First-principles data

Na3OCl (100) with a NaBr (100) overlayer; r²SCAN+rVV10; work of separation 0.366 J/m²; shortest distance across 2.31 Å; interface dipole 0.752 eV
rhombohedral InSe (0001) with a TiAl (110) overlayer; r²SCAN+rVV10 (remark: this method failed a lab check: work of separation); work of separation 1.18 J/m²
R-3m KPrO2(10-14) on P-43m Cu3VS4(100); r²SCAN+rVV10 with HSE06 band edges (remark: 4f levels left out); conduction offset (film less substrate) 2.27 eV
vertical YOI/TiNBr heterostructure of monolayers; r²SCAN+rVV10 with HSE06 band edges (remark: this method failed a lab check: barrier for holes); hole barrier from the lower sheet into the upper -0.123 eV
LaN (100) on a CdCN2 (01-12) substrate; r²SCAN+rVV10 with HSE06 band edges; valence offset (film less substrate) 1.45 eV; conduction offset (film less substrate) -1.50 eV
CoAl (110) with a TiC (100) overlayer; r²SCAN+rVV10; work of separation 2.80 J/m²; shortest distance across 2.06 Å; contact potential -0.404 eV
Mo2N (001) with a Ti3AlN (100) overlayer; r²SCAN+rVV10; work of separation 4.83 J/m²; shortest distance across 2.01 Å; contact potential 0.128 eV
Bi (0001)–ZrN (110) interface; r²SCAN+rVV10; work of separation 1.24 J/m²; work of adhesion (at most twice the metal's surface energy) 0.622 J/m²; contact angle 0 degrees; spacing 2.62 Å
PtF4 (110) on a WSe2 (0001) substrate; r²SCAN+rVV10 with HSE06 band edges; valence offset (film less substrate) -1.16 eV; conduction offset (film less substrate) 0.725 eV
InPS4 (100) with an AlN (10-10) overlayer; r²SCAN+rVV10; work of separation 0.866 J/m²; shortest distance across 1.73 Å; interface dipole -1.30 eV
NbMn2Ni9 in P4/mmm, (113) surface; DFT (r2SCAN); surface energy 2.24 J/m2
Ni2In3 (10-10) with a Mg (10-10) overlayer, fit 3; r²SCAN+rVV10; work of separation 2.08 J/m²; shortest distance across 2.54 Å; contact potential -0.689 eV